Calculated properties

LiC (space group Immm), substitutional nitrogen on the carbon site, site fraction 1/16 | DFT-PBEsol (remark: doubtful: the moment doesn't fit the electron count, so bands are partly filled on this k-mesh) | computed widest DOS gap near the Fermi level EF: 2.781 eV | computed occupied-unoccupied gap: 0.000 eV
In4Ga3P6As (space group Cm) | DFT-HSE06 | computed widest DOS gap near the Fermi level EF: 1.591 eV | computed occupied-unoccupied gap: 1.591 eV
Zr4HfO10 (space group I4/m), neutral hafnium-on-zirconium antisite, calculated in a cell of 45 atoms | DFT-r2SCAN | computed widest DOS gap near the Fermi level EF: 3.945 eV | computed occupied-unoccupied gap: 3.945 eV
HgSe (space group P3221), substitutional phosphorus on the selenium site, site fraction 1/12 | DFT-PBE (remark: doubtful) | computed widest DOS gap near the Fermi level EF: 0.844 eV; vs experimental value: undoped HgSe (F-43m): band gap 0.0 eV (zero-gap material)